Task: estimate the HSEsol result for a Ga dopant on a Si site ($\mathrm{Ga_{Si}}$) in alpha-quartz silica (most favourable atomic arrangement for each defect charge) (remark: the supercell may bias an open shell's anisotropy; not checked against measurements).
Answer: minimum eigenvalue of the elastic dipole tensor P(q = +1), electron chemical potential at the VBM (positive for a defect that expands the host) -2.4 eV, intermediate principal double-force moment of the defect (elastic dipole, positive = expansive), charge +1, Fermi level at the top of the valence band 2.0 eV and maximum principal elastic dipole, charge +1, E$_{F}$ − E$_{VBM}$ = 0 (positive for expansion) 3.8 eV

Task: estimate the r²SCAN+rVV10 result for adsorbed SiCl$_{4}$ on the hydroxylated (001) surface of monoclinic ZrO$_{2}$, with 7.5 bridging OH groups per nm² (adsorbed as the whole molecule, 0.93 per square nanometre).
Answer: adsorbate charge state from Bader charge analysis (net charge, electron gain negative) 0.07 e and adsorption-induced change in vacuum level, ΔE$_{vac}$ 0.51 eV

Q: What does optB88-vdW//rev-vdW-DF2 give for SiH$_{2}$F$_{2}$* dissociation to SiH$_{2}$F* + F* at the (111) surface of molybdenum (remark: not checked against measurements)?
A: The energy change of the surface reaction, each species adsorbed on its own is -1.02 eV.

Q: What does RPBE on rescaled rev-vdW-DF2 geometries give for the Hf_Ni substitutional defect 4.4 Å beneath the Ni-terminated (100) surface of δ-Ni$_{2}$Si (axis convention b < a < c) (remark: the same calculation in rev-vdW-DF2 missed its lab check on pure metals; the clean slab may be magnetic)?
A: The E$_{sub}$ (Hf from Hf(s), Ni to FM Ni(s)) is 0.45 eV.

Task: estimate the DFT-r2SCAN result for a V_O+2H complex in a-InGaZnO (In:Ga:Zn = 3:1:1) (remark: a learned potential made the glass; not checked against measurements).
Answer: standard deviation of the easiest single hop's barrier height over sites, for H hopping from metal to metal in charge state 0 0.34 eV and SD across sites of the lowest single-hop E$_{a}$ (2 M–H → M–H + OH, charge state 0) 0.34 eV

Q: What does HSE06 on r²SCAN geometries give for a single Ru impurity in carbon-doped silicon oxide (SiCOH) with 25% CH$_{2}$ bridging (charge state q = 0, lowest-energy site per supercell, averaged over supercells) (remark: not checked against measurements; the glass is a bond-switching model)?
A: The E$_{sol}$ (ref. free Ru atom) is -1.32 eV.

Task: estimate the HISS result for a W interstitial defect ($\mathrm{W_{i}}$) in c-silicon (M$_{tot}$ = 1 μ_B at q = +1, M$_{tot}$ = 0 μ_B at q = 0) (remark: other motions may carry the capture; such barriers missed their lab check, and real ones can be far lower).
Answer: Marcus electron-capture barrier, q = +1 1.34 eV

Task: estimate the r²SCAN molecular dynamics result for the recoil ejection of Cl from the surface of initially clean TiN(100) surface with Cl added to a coverage of 1.4 × 10¹⁴ cm⁻² (outermost Cl atom with 1 Cl-Ti bond to the surface, recoil along the outward surface normal, 0.71 nm² cell, 0 K) (remark: not checked against measurements; the fragment may still share charge with the slab where its flight was stopped).
Answer: energy threshold for recoil-induced ejection (E$_{thr}$) 4.34 eV and minimum recoil energy for ejection over the removal energy at frozen geometry 0.96

Task: estimate the r²SCAN on r²SCAN+rVV10 geometries result for the 2H polytype of MoS$_{2}$ (P63/mmc) with arsenic replacing 6.25% of the sulfur (2.3×10²¹ dopant atoms per cm³) (charge-neutral periodic doped supercell of the layered bulk, at the pristine r2SCAN+rVV10 lattice parameters) (remark: not checked against measurements).
Answer: change in the Fermi level's distance below the VBM on including SOC (rigid bands of the undoped host holding as many holes) -0.013 eV

Task: estimate the DFT-r2SCAN result for an In atom (bonded to 5 O; 3.55 Å from the defect) at interstitial H (charge -1; as H on metal; nearest metals Zn at 1.7 Å, In at 1.8 Å, Ga at 2.9 Å, Zn at 3.0 Å and In at 3.2 Å) in amorphous InGaZnO$_{4}$ (remark: not checked against measurements; a learned potential made the glass; usually not the lowest form at this charge; includes a lasting rearrangement of the glass; without the cell's charged background, about 0.2 eV higher per unit of positive charge; with the core hole its sign may differ).
Answer: initial-state In 1s core-level binding energy shift relative to the In average in the defect-free film 0.31 eV and initial-state indium 1s core-electron binding energy minus that of the same atom without the defect 0.00 eV

Task: estimate the LAK on r²SCAN geometries result for an O atom (bonded to 1 Ga and 3 Zn at 1.85 to 2.07 Å) in amorphous gallium-zinc oxide (1:5 Ga:Zn) (melt-quench model no. 2, without defects) (remark: such values missed their lab check; a learned potential made the glass).
Answer: NQCC C_Q for ¹⁷O -3.21 MHz

Task: estimate the DFT (LDA) result for polar orthorhombic (Pca21) Hf0.5Zr0.5O2 with Gd on 12.5% of the cation sites and compensating vacancies on 3.12% of the O sites ((001) film at -2% biaxial strain, one quasi-random Hf14Zr14Gd4O62 cell) (remark: not checked against measurements).
Answer: tr(ε^S)/3 (static, relative) 25.2, film k value (static, out-of-plane, fixed strain) 31.0, average ion-clamped dielectric constant ε$_{∞}$ 5.19, κ along the long axis a (static, fixed strain) 20.8, clamped static relative permittivity along b 23.7 and static dielectric constant parallel to the polarization axis c at constant strain 31.0

Q: What does rev-vdW-DF2 give for the Nb(CH$_{3}$)$_{2}$* + H* -> Nb(CH$_{3}$)* + CH$_{4}$* step on the Si-terminated NbSi$_{2}$(10$\bar{1}$2) slab (remark: this method missed its lab check; a bond is so stretched that an adsorbate may be little more than its pieces; the surface itself rearranges; the saddle is only one stage's, and another may be higher; the path may not begin at the reactant's pose; DFT didn't follow the whole path)?
A: The E$_{a}$ relative to separately adsorbed reactants is 0.87 eV.

Q: What does r²SCAN+rVV10//rev-vdW-DF2 give for an adlayer of atomic P on Mo/Si-terminated tetragonal MoSi2(110) (1.25 nm² cell) (remark: not checked against measurements)?
A: The ΔE$_{f}$ per adsorbate at 14.4 nm^-2 vs. PH$_{3}$(g) and H$_{2}$(g), mean is -0.51 eV and the ΔE$_{f}$ per adsorbate at 15.2 nm^-2 vs. PH$_{3}$(g) and H$_{2}$(g), mean is -0.44 eV.

Q: What does r²SCAN+rVV10 give for one HF molecule on free-standing monolayer h-BN with a triangular nine-atom hole (six B and three N) whose 9 rim atoms each carry one H (remark: r2SCAN+rVV10 missed its lab check on the few such cases measured; a lower path may be missing)?
A: The barrier to pass through the sheet from its deepest physisorption well is 0.36 eV and the ΔE‡ (in-pore well → highest point of the path through) is 0.36 eV.

Q: What does optB88-vdW//rev-vdW-DF2 give for the reaction SiHOCH(CH2N(CH3)2)(CH3)* → SiOCH(CH2N(CH3)2)(CH3)* + H* on Cu(111) (remark: not checked against measurements)?
A: The energy change of the surface reaction, each species adsorbed on its own is 0.23 eV.

Task: estimate the PBE0-D3(BJ)//ωB97X-D3(BJ) result for the bimolecular gas-phase insertion step GeH$_{2}$ + GeH$_{4}$ → GeH$_{3}$GeH$_{3}$.
Answer: heat of reaction ΔH at 298 K -201.0 kJ/mol

Task: estimate the r²SCAN+SOC + Boltzmann transport with a constant mean free path result for Y2Ni2Sn [Immm] (r2SCAN structure, axes a < b < c) (remark: the same calculation in r2SCAN missed its lab check).
Answer: effective carrier density derived from the magnitude of the averaged Hall coefficient at 295 K 3.59 ×10²² cm⁻³ and Hall mobility μ$_{H}$ at 295 K per nanometer of mean free path 1.08 cm² V⁻¹ s⁻¹

Task: estimate the DFT-r2SCAN result for Cu at the symmetric Σ9 (221)[1$\bar{1}$0] tilt GB in Al (fcc) (interstitial site, solute coverage 4.18 atoms/nm²) (remark: the solute changed the boundary's structure).
Answer: shortest Cu-Al contact 2.44 Å, closest Cu-Cu approach 2.82 Å and segregation-induced normal expansion of the grain boundary, relative to the undecorated boundary 0.30 Å

Q: What does LAK on r²SCAN geometries give for a Ga atom (bonded to 4 O; to 5 O without the defect; 2.60 Å from the defect) at an O vacancy (charge 0; the missing O was bonded to 1 Ga and 3 Zn; nearest metals Zn at 1.5 Å, Zn at 1.6 Å, Zn at 1.9 Å, Ga at 2.6 Å and Zn at 3.1 Å) in amorphous In-Ga-Zn oxide (In:Ga:Zn = 1:3:6) (remark: such values missed their lab check; a learned potential made the glass; includes a lasting rearrangement of the glass)?
A: The nuclear quadrupole coupling constant C_Q of ⁷¹Ga is 26.2 MHz.

Q: What does rev-vdW-DF2 give for Ru(OH) adsorbed on Ru(10-15)?
A: The sum of net atomic Bader charges over the adsorbate is -0.39 e, the work function shift on adsorption at 1 adsorbate per 1.35 nm² is -0.38 eV and the ω$_{max}$ of the adsorbate (harmonic) is 3638 cm^-1.

Task: estimate the transition-state theory on PBEsol result for a single Co adatom on one layer of pseudomorphic Ru on Ta(110) (remark: not checked against measurements; it's partly embedded in the top layer; functionals disagree on its spin; the clean slab's structure differs between functionals; the added element's arrangement is assumed; the prefactor is assumed, and may be tenfold off).
Answer: jump rate per path along the easiest diffusion direction at 25 °C 870 s⁻¹, jump rate per path along the easiest diffusion direction at 100 °C 100000 s⁻¹, jump rate per path along the easiest diffusion direction at 250 °C 2.6e+07 s⁻¹ and jump rate per path along the easiest diffusion direction at 400 °C 6.1e+08 s⁻¹

Task: estimate the DFT-HSE06 result for O vacancy in amorphous In–Ga–Zn–O with a cation ratio In:Ga:Zn of 1:2:1 (171-atom supercell, sample 6) (remark: a learned potential made the glass; not checked against measurements; the RPA puts such levels lower in energy).
Answer: (+2/0) charge transition level below the conduction band minimum, between the most stable site of each charge state -0.08 eV

Q: What does ωB97X-D3(BJ) give for gaseous SbO2Br (name: bromodioxoantimony)?
A: The zero-point energy correction is 0.162 eV.